First-principles data

Sc2GeHfO7 (Cm) | vdW-DF-cx | electron effective mass m* 1.57 m_0
Cs₄HfGeCl₁₂ (R3̄m) | GGA-PBEsol | electron effective mass m* 1.08 m_0
Sr₂HfZrO₆ (I4/m) | GGA-PBE | electron effective mass m* 0.69 m_0
BiSi₂NbO₈ (I4̄m2), +0.75% [001] uniaxial strain | GGA-PBE | avg. transverse strain εT -0.239 %
Mo2SSe2Te (P3m1), -0.8% biaxial strain in the (0001) plane | PBE0@PBE | theoretical direct gap Eg,dir 2.199 eV
Hf₄NbN₅ (R3̄m), with the lattice vectors of Ti₄NbN₅ | r²SCAN | electronic density of states near the Fermi level (within about 0.2 eV) 0.277 states/eV per atom
ZrWMo2N4 (P-3m1) | WC (remark: doubtful: the k-mesh, or the interpolation on it, may be too coarse) | electronic density of states near the Fermi level (within about 0.2 eV) 0.392 states/eV per atom
cubic strontium zirconium oxide (Pm3̄m) | GGA-PBEsol | D_calc 5.354 g/cc | cell length a 4.128 Å; vs experiment: density 5.48 g/cm³ (cubic perovskite, pycnometry), a = 4.154 Å (cubic perovskite, high-temperature phase, stable above 1360 K)